- the gas-phase dissociation Zr(NCO)(NMe2)3⁻ → Zr(NMe2)3 + NCO⁻: ωB97M-V//ωB97X-D3(BJ) (remark: not checked against measurements) dissociation energy at 0 K 2.01 eV
- gas-phase dissociation V(tBu)Cl3⁻ (rearranged) → V(tBu)Cl2 + Cl⁻: ωB97M-V//ωB97X-D3(BJ) (remark: not checked against measurements) dissociation energy at 0 K 3.08 eV
- gas-phase dissociation MeSH⁺ → SMe⁺ (rearranged) + H, parent molecule: methanethiol: ωB97M-V//ωB97X-D3(BJ) (remark: not checked against measurements) dissociation energy at 0 K 2.18 eV
- gas-phase dissociation MnCp(C2Me2)(CO)⁺ → MnCp(CO)⁺ + MeC≡CMe, C2Me2: 2-butyne: ωB97M-V//ωB97X-D3(BJ) (remark: not checked against measurements; a ground state's spin is unsure) dissociation energy at 0 K 0.83 eV
- gas-phase dissociation TiCl3(dmae)⁺ (rearranged) → TiCl2(dmae)⁺ + Cl, dmae: 2-dimethylaminoethoxo: ωB97M-V//ωB97X-D3(BJ) (remark: not checked against measurements) dissociation energy at 0 K 1.98 eV
- gas-phase dissociation Co(CO)(NO)(NCMe)⁻ (rearranged) → Co(CO)(NCMe) + NO⁻, NCMe: acetonitrile: ωB97M-V//ωB97X-D3(BJ) (remark: not checked against measurements; the double hybrid and the other functionals disagree; the ion may have a lower form; spin-contaminated) dissociation energy at 0 K 2.33 eV
- gas-phase dissociation Y(NMe2)2(OH)⁻ → Y(NMe2)2 + OH⁻: ωB97M-V//ωB97X-D3(BJ) (remark: not checked against measurements) dissociation energy at 0 K 4.02 eV
- gas-phase dissociation Te(NH2)(OtBu)⁺ → Te(NH2)⁺ + OtBu: ωB97M-V//ωB97X-D3(BJ) (remark: not checked against measurements; a ground state's spin is unsure) dissociation energy at 0 K 2.91 eV
- gas-phase dissociation WCl5(NEt2)⁻ → WCl4(NEt2) + Cl⁻: ωB97M-V//ωB97X-D3(BJ) (remark: not checked against measurements; far from the other functionals) dissociation energy at 0 K 2.26 eV
- the gas-phase dissociation Mg(EtCp)(OH)⁻ → Mg(EtCp) + OH⁻: ωB97M-V//ωB97X-D3(BJ) (remark: not checked against measurements; the ion is at best metastable) dissociation energy at 0 K 3.02 eV
- gas-phase dissociation Hf(NMe2)2(OMe)⁺ → Hf(NMe2)(OMe) + NMe2⁺ (rearranged): ωB97M-V//ωB97X-D3(BJ) (remark: not checked against measurements) dissociation energy at 0 K 3.94 eV
- gas-phase dissociation V(O)Et3⁻ → VEt3⁻ (rearranged) + O: ωB97M-V//ωB97X-D3(BJ) (remark: not checked against measurements) dissociation energy at 0 K 6.94 eV
- gas-phase dissociation La(OH)(OiPr)2⁻ → La(OiPr)2⁻ + OH: ωB97M-V//ωB97X-D3(BJ) (remark: not checked against measurements) dissociation energy at 0 K 4.85 eV
- gas-phase dissociation SeMe(NHtBu)⁻ (in loosely held pieces) → SeMe + NHtBu⁻: ωB97M-V//ωB97X-D3(BJ) (remark: not checked against measurements; the ion is at best metastable) dissociation energy at 0 K 1.47 eV
- gas-phase dissociation Ti(OtBu)4⁺ → Ti(OtBu)3⁺ + OtBu: ωB97M-V//ωB97X-D3(BJ) (remark: not checked against measurements) dissociation energy at 0 K 2.10 eV
- gas-phase dissociation SbCl3(NHMe2)⁺ (in loosely held pieces) → SbCl3 + HNMe2⁺: ωB97M-V//ωB97X-D3(BJ) (remark: not checked against measurements) dissociation energy at 0 K 0.68 eV
- the gas-phase dissociation CrO2(OH)(OtBu)⁺ → CrO2(OH) + OtBu⁺ (rearranged): ωB97M-V//ωB97X-D3(BJ) (remark: not checked against measurements; the double hybrid and the other functionals disagree; the ion is at best metastable) dissociation energy at 0 K -0.98 eV
- gas-phase dissociation Cr(CO)4(CNMe)⁺ → Cr(CO)4 + CNMe⁺, CNMe: methyl isocyanide: ωB97M-V//ωB97X-D3(BJ) (remark: not checked against measurements; far from the other functionals; the double hybrid and the other functionals disagree; a ground state's spin is unsure) dissociation energy at 0 K 6.64 eV
- gas-phase dissociation Pd(OH)(Me-amd)⁺ → Pd(Me-amd) + OH⁺, Me-amd: N,N'-dimethylacetamidinato: ωB97M-V//ωB97X-D3(BJ) (remark: not checked against measurements) dissociation energy at 0 K 8.25 eV
- the gas-phase dissociation WCl5(thf)⁻ → WCl4(thf) + Cl⁻, thf: tetrahydrofuran: ωB97M-V//ωB97X-D3(BJ) (remark: not checked against measurements; far from the other functionals) dissociation energy at 0 K 2.35 eV
- gas-phase dissociation TaO(OH)(OtBu)2⁻ (in loosely held pieces) → Ta(OH)(OtBu)2 + O⁻: ωB97M-V//ωB97X-D3(BJ) (remark: not checked against measurements; the ion is at best metastable) dissociation energy at 0 K 6.33 eV
- the gas-phase dissociation GaCl2(NiPr2)⁺ → GaCl(NiPr2) + Cl⁺: ωB97M-V//ωB97X-D3(BJ) (remark: not checked against measurements; the ion is at best metastable) dissociation energy at 0 K 9.48 eV
- gas-phase dissociation Ru(vtms)(CO)4⁺ → Ru(CO)4⁺ + SiMe3(vinyl), vtms: vinyltrimethylsilane: ωB97M-V//ωB97X-D3(BJ) (remark: not checked against measurements; far from the other functionals) dissociation energy at 0 K 1.31 eV
- gas-phase dissociation Pd(NH2)(acac)⁺ → Pd(NH2)⁺ + acac, acac: acetylacetonato: ωB97M-V//ωB97X-D3(BJ) (remark: not checked against measurements) dissociation energy at 0 K 2.97 eV
- the gas-phase dissociation Si(NMe2)2(OEt)⁺ → Si(NMe2)(OEt) + NMe2⁺ (rearranged): ωB97M-V//ωB97X-D3(BJ) (remark: not checked against measurements) dissociation energy at 0 K 2.38 eV
- the gas-phase dissociation Hf(GeH3)(NMe2)3⁻ → Hf(NMe2)3 + GeH3⁻: ωB97M-V//ωB97X-D3(BJ) (remark: not checked against measurements; the ion is at best metastable; a dipole-bound anion wouldn't show in this basis) dissociation energy at 0 K 1.34 eV
- gas-phase cleavage of the parent ion BCl2(NiPr2)⁺ into the fragment ion BCl(NiPr2)⁺ and atomic Cl: ωB97M-V//ωB97X-D3(BJ) (remark: not checked against measurements) dissociation energy at 0 K 2.36 eV
- gas-phase dissociation Co(CO)(NO)(PMe3)⁻ → Co(CO)(PMe3) + NO⁻: ωB97M-V//ωB97X-D3(BJ) (remark: not checked against measurements; spin-contaminated) dissociation energy at 0 K 2.34 eV
- gas-phase dissociation Mg(EtCp)(NH2)⁻ → Mg(EtCp) + NH2⁻: ωB97M-V//ωB97X-D3(BJ) (remark: not checked against measurements; the ion is at best metastable) dissociation energy at 0 K 2.88 eV
- gas-phase dissociation RuH(hfac)(CO)2⁺ → Ru(hfac)(CO)2 + H⁺, hfac: hexafluoroacetylacetonato: ωB97M-V//ωB97X-D3(BJ) (remark: not checked against measurements) dissociation energy at 0 K 7.31 eV
- gas-phase dissociation Bi(NMe2)⁺ → Bi + NMe2⁺ (rearranged): ωB97M-V//ωB97X-D3(BJ) (remark: not checked against measurements) dissociation energy at 0 K 0.43 eV
- the gas-phase dissociation NbPhCl4⁺ → NbCl4 + Ph⁺: ωB97M-V//ωB97X-D3(BJ) (remark: not checked against measurements) dissociation energy at 0 K 1.40 eV